adsorbed Au atom on an isolated MoS2 monolayer (2H polytype) with both in-plane lattice constants expanded by 2%; HSE (remark: the carrier is lower when delocalised; such values missed their lab check); (−/0) defect level above the top of the valence band: 2.12 eV; (−/0) defect level below the bottom of the conduction band: -0.37 eV; charge-state transition energy E(0/-1) on the absolute vacuum scale: -4.15 eV
monoclinic hafnia, interstitial molybdenum atom, μ_tot(q = +5) = 1 μB, μ_tot(q = +4) = 2 μB; DD-r²SCAN (remark: the spin is unsure; an unsure charge correction); (4+/5+) defect level above the top of the valence band: 1.60 eV; (4+/5+) defect level below the bottom of the conduction band: 4.98 eV
HfZrO4 (space group Pc), Zn on Hf's site, an ordered alloy, in its lowest form at each charge; r²SCAN (remark: a doubtful state; not checked against measurements); (2−/0) defect level above the top of the valence band: 0.55 eV; pressure coefficient of the (0/-2) charge transition level with respect to the valence band edge: -4 meV/GPa; d[E_C − ε(0/-2)]/dP: 17 meV/GPa
diamond cubic Si (space group Fd-3m), As on Si's site next to interstitial Si, in its lowest form at each charge; DD-r²SCAN (remark: the pair may not be bound); (+/3+) defect level above the top of the valence band: 0.13 eV; pressure coefficient of the (+3/+1) charge transition level with respect to the valence band edge: 5 meV/GPa; d[E_C − ε(+3/+1)]/dP: -22 meV/GPa
α-TeO2 (space group P41212), Cr on Te's site; HSE (remark: less sure for a partly filled d or f shell; the host's gap may be too narrow; this method missed its lab check); (2−/−) defect level above the top of the valence band: 2.86 eV; (2−/−) defect level below the bottom of the conduction band: 1.34 eV
one Cu interstitial in organosilicate glass (SiCOH) with one CH3 per Si, most stable site in each amorphous cell, cell-averaged; r²SCAN (remark: not checked against measurements; the glass is a bond-switching model); (−/+) defect level above the top of the valence band: 3.76 eV
interstitial Al in amorphous Si4O5N2, most stable site in each amorphous cell, cell-averaged; DD-PBE0 on r²SCAN geometries (remark: not checked against measurements; a learned potential made the glass); (+/3+) defect level above the top of the valence band: 1.91 eV
Si on S's site in free-standing monolayer 2H-WS2; dielectric-dependent range-separated hybrid r²SCAN (remark: such values missed their lab check); (2−/−) defect level above the top of the valence band: 3.00 eV; (2−/−) defect level below the bottom of the conduction band: -0.07 eV; charge-state transition energy E(-1/-2) on the absolute vacuum scale: -3.43 eV
Cu adatom on free-standing monolayer 2H-MoSe2; HSE (remark: the defect holds the carrier little better than the perfect sheet does; such values missed their lab check); (−/0) defect level above the top of the valence band: 2.18 eV; (−/0) defect level below the bottom of the conduction band: -0.20 eV; charge-state transition energy E(0/-1) on the absolute vacuum scale: -3.55 eV
monoclinic gallium(III) oxide, strontium substituting for gallium, Wyckoff position 4i, 6-fold coordinated by O, average bond length 2.00 Å; DD-RSH-CAM (remark: a lower state may be missing; the host's gap may be too wide; this method missed its lab check); (−/0) defect level above the top of the valence band: 2.09 eV; (−/0) defect level below the bottom of the conduction band: 3.66 eV
N_Mo point defect in suspended monolayer MoSi2N4; dielectric-dependent range-separated hybrid r²SCAN (remark: such values missed their lab check); (2−/−) defect level above the top of the valence band: 2.68 eV; (2−/−) defect level below the bottom of the conduction band: 0.17 eV; charge-state transition energy E(-1/-2) on the absolute vacuum scale: -3.35 eV
β-silicon nitride (space group P63/m), native nitrogen interstitial, most stable configuration of each charge state; r²SCAN (remark: not checked against measurements); (−/0) defect level above the top of the valence band: 1.51 eV; pressure coefficient of the (0/-1) charge transition level with respect to the valence band edge: -25 meV/GPa; d[E_C − ε(0/-1)]/dP: 40 meV/GPa
Sb on Ge's site in free-standing monolayer GeS (puckered); r²SCAN+rVV10 (remark: an unsure charge correction; such values missed their lab check); (2−/−) defect level above the top of the valence band: 2.81 eV; (2−/−) defect level below the bottom of the conduction band: -0.83 eV; charge-state transition energy E(-1/-2) on the absolute vacuum scale: -2.52 eV
Ti substitution at W paired with a neighbouring H adatom, free-standing 2D 2H-WSe2; r²SCAN+rVV10 (remark: depends on the cell's size; the same atoms are lower as another defect; such values missed their lab check); (0/+) defect level above the top of the valence band: -0.21 eV; (0/+) defect level below the bottom of the conduction band: 1.91 eV; charge-state transition energy E(+1/0) on the absolute vacuum scale: -5.56 eV
trigonal yttrium oxyfluoride, hafnium substituting for yttrium; DD-RSH-CAM (remark: spin-orbit coupling matters here, and is left out; less sure for a partly filled d or f shell; a charge may not be stable; the carriers may be the host's own; the host's gap may be too wide; this method missed its lab check); (−/0) defect level above the top of the valence band: 7.37 eV; (−/0) defect level below the bottom of the conduction band: 1.16 eV
ZnInGaO4 (space group R3m), Ag on Ga's site; r²SCAN with HSE06 band edges (remark: less sure for a partly filled d or f shell; the host's gap may be too narrow); (−/0) defect level above the top of the valence band: 2.00 eV; (−/0) defect level below the bottom of the conduction band: 1.03 eV
N_Zr in free-standing monolayer β-ZrNCl; r²SCAN+rVV10 (remark: such values missed their lab check); (−/+) defect level above the top of the valence band: 1.08 eV; (−/+) defect level below the bottom of the conduction band: 1.12 eV; charge-state transition energy E(+1/-1) on the absolute vacuum scale: -5.87 eV
Zn4SeS3 (space group P-43m), Sb on Se's site, an ordered alloy; r²SCAN with HSE06 band edges + a polaron self-interaction correction (remark: may be too deep; the host's gap may be too narrow; this method missed its lab check); (−/0) defect level above the top of the valence band: 1.41 eV; (−/0) defect level below the bottom of the conduction band: 1.62 eV
Cr substituting for Te in free-standing monolayer 2H-MoTe2; rev-vdW-DF2 (remark: such values missed their lab check); (0/+) defect level above the top of the valence band: -0.01 eV; (0/+) defect level below the bottom of the conduction band: 1.11 eV; charge-state transition energy E(+1/0) on the absolute vacuum scale: -5.09 eV; (−/0) defect level above the top of the valence band: 0.68 eV; (−/0) defect level below the bottom of the conduction band: 0.43 eV; charge-state transition energy E(0/-1) on the absolute vacuum scale: -4.40 eV
InP (indium(III) phosphide), iron substituting for indium, μ_tot(q = 0) = 5 μB, μ_tot(q = -1) = 4 μB; r²SCAN (remark: this level is far from its measurements; this method missed its lab check); (−/0) defect level above the top of the valence band: 0.71 eV; (−/0) defect level below the bottom of the conduction band: 0.32 eV; vs measured: InP (F-43m): defect level above the valence band = 0.8 eV (for Fe, acceptor (-/0), substitutional on cation site), defect level below the conduction band = 0.58 eV (for Fe, acceptor, most probable value)
InAl7N8 (space group Cm), interstitial Zn, an ordered alloy; HSE (remark: a lower state may be missing; the host's gap may be too narrow; this method missed its lab check); (0/2+) defect level above the top of the valence band: 3.77 eV; (0/2+) defect level below the bottom of the conduction band: 0.78 eV
sphalerite (zinc sulphide), vacancy on the zinc sublattice, most stable configuration of each charge state; DD-r²SCAN (remark: not checked against measurements); (2−/0) defect level above the top of the valence band: 1.09 eV; pressure coefficient of the (0/-2) charge transition level with respect to the valence band edge: -29 meV/GPa; d[E_C − ε(0/-2)]/dP: 90 meV/GPa
MgO (magnesia), carbon substituting for oxygen, most stable configuration of each charge state; r²SCAN (remark: not checked against measurements); (2−/−) defect level above the top of the valence band: 4.22 eV; pressure coefficient of the (-1/-2) charge transition level with respect to the valence band edge: 37 meV/GPa; d[E_C − ε(-1/-2)]/dP: 24 meV/GPa
rutile MgF2 (space group P42/mnm), In on Mg's site; DD-RSH-CAM (remark: the host's gap may be too wide; this method missed its lab check); (−/+) defect level above the top of the valence band: 10.39 eV; (−/+) defect level below the bottom of the conduction band: 3.82 eV